Simulation summary

Task: estimate the r²SCAN result for monoclinic Ta$_3$Hf$_2$Si$_4$ (P2$_1$/c).
Answer: ⟨V$_{Bader}$⟩(Hf) 14.2 Å^3, ⟨V$_{Bader}$⟩(Ta) 15.1 Å^3 and ⟨V$_{Bader}$⟩(Si) 18.1 Å^3

Task: estimate the r²SCAN result for CuAl2Se4 (I-42m).
Answer: wavelength of the reflectance dip 720 nm and minimum reflectance of the dip 8 %